DFT results

crystal  symmetry  case  method  largest long-lived d-shell local moment in the paramagnetic state [Bohr magnetons]  maximum equal-time d-shell moment [Bohr magnetons]
MnGaGe  #129  Pb_Ge, 12.5% Pb substitution  PBEsol+DMFT  2.752  3.125